DFT results

According to r2SCAN+D3(BJ), α-HgS has a hole conductivity effective mass (directional harmonic mean) of 1.194 m_0.
According to HSE06@PBE, AlGaN$_{2}$ (P3m1) (-1.2% uniaxial strain parallel to [0001]) has a calculated band gap E$_{g}$ of 4.31 eV.
According to rev-vdW-DF2, SnSc$_{2}$Te$_{4}$ (I$\bar{4}$m2) has a formation energy per atom of -0.86 eV/atom.
At the TM level, TiHfN$_{2}$ (R$\bar{3}$m) (under 4 GPa) shows a volume per atom of 10.4 A^3/atom.
At the r2SCAN meta-GGA level, MoPt$_{2}$Al$_{4}$ (R$\bar{3}$m) (lattice parameters set to CrPt$_{2}$Al$_{4}$ values) shows a mean nearest-neighbour distance of 2.523 Å and a mean Mo-site bond distance (CN = 14) of 2.803 Å.
According to DFT (PBEsol), Y$_{2}$PdMn$_{3}$Al$_{4}$ (P$\bar{4}$m2) has a formation energy per atom of -0.22 eV/atom.
According to rVV10, C$_{4}$H$_{7}$N$_{3}$S$_{2}$ (P2$_{1}$/c) (remark: without LO-TO splitting) has a top zone-centre optical mode of 3316 cm⁻¹.
At the r2SCAN meta-GGA level, Sr$_{2}$Mg$_{2}$SiGe (P2$_{1}$/m) shows a calculated band gap E$_{g}$ of 0.00 eV.
At the HSE06 hybrid DFT level, Au (Fm$\bar{3}$m) (under uniaxial strain of +2.4% in the [110] direction, other dimensions fixed) shows a near-Fermi-level density of states (DOS, window half-width ≈ 0.2 eV) of 0.233 states/eV per atom and a Fermi velocity averaged over the Fermi surface of 16.51 10⁵ m/s.
According to HSE06 hybrid DFT, Zn$_{4}$Mg$_{3}$Se$_{3}$Te$_{4}$ (R3m) has a calculated band gap E$_{g}$ of 1.49 eV.
According to DFT-LDA, CH$_{4}$N$_{2}$S (P2$_{1}$2$_{1}$2) (under 0.5 GPa) (remark: doubtful) has a hole conductivity effective mass (directional harmonic mean) of 1.491 m_0.
According to DFT-LDA, Co$_{4}$Al$_{3}$Ge (Pmmm) has a near-Fermi-level density of states (DOS, window half-width ≈ 0.2 eV) of 0.856 states/eV per atom and a max. atomic spin moment m$_{s}$ of 0.000 μ_B.
At the optPBE-vdW level, HfV$_{8}$Mo$_{2}$W (P3m1) (under 2.5 GPa) shows a near-Fermi-level density of states (DOS, window half-width ≈ 0.4 eV) of 0.826 states/eV per atom.
At the rev-vdW-DF2 level, NbPt$_{2}$SSe$_{5}$ (P3m1) shows a near-Fermi-level density of states (DOS, window half-width ≈ 0.2 eV) of 0.330 states/eV per atom.
According to r2SCAN0, UPtCu$_{4}$ (F$\bar{4}$3m) has a volume per atom of 13.8 A^3/atom.
According to r2SCAN meta-GGA, CsAcSe$_{2}$ (P6$_{3}$/mmc) has a volume per atom of 38.9 A^3/atom.
At the mBEEF level, InAlAsSb (P2$_{1}$/m) shows a near-Fermi-level density of states (DOS, window half-width ≈ 0.2 eV) of 0.335 states/eV per atom.
According to HSE06+D3(BJ), Zr4SnS7Se3 (P3m1) has a calculated band gap E$_{g}$ of 1.17 eV.
At the DFT (PBEsol) level, a free-standing 2D crystal of Hf$_{3}$TiS$_{8}$ shows a valence band maximum below the vacuum level of 6.14 eV.
At the EAM (force field) level, Fe$_{5}$Pt$_{4}$Ni$_{4}$ (I4/m) shows a C44 of 82.49 GPa, an isotropic Poisson ratio (VRH) of 0.406, an isotropic aggregate V$_{P}$ of 4.076 km s⁻¹, a transverse sound velocity v$_{t}$ of the polycrystalline aggregate of 1.620 km s⁻¹ and a Debye temperature from elastic constants of 239.5 K.
At the DFT (PBEsol) level, Ti$_{4}$CoIr$_{8}$Al$_{3}$ (P4/mmm) (under 8 GPa) shows a volume per atom of 13.5 A^3/atom.
At the rMGGAC level, FeCo$_{3}$N (Pm$\bar{3}$m) (+2.4% uniaxial strain parallel to [110]) shows a near-Fermi-level density of states (DOS, window half-width ≈ 0.2 eV) of 0.565 states/eV per atom, a spin polarization around the Fermi energy of -81.80 % and a max. atomic spin moment m$_{s}$ of 3.293 μ_B.
According to HSE06 hybrid DFT, Ti$_{8}$Ru$_{3}$Pd (P4/mmm) has a near-Fermi-level density of states (DOS, window half-width ≈ 0.4 eV) of 0.638 states/eV per atom.
According to HSE06 hybrid DFT, Ti2VMoS8 (Pmm2) (remark: doubtful: it includes the strain energy of another functional's geometry) has a formation energy per atom of -1.08 eV/atom.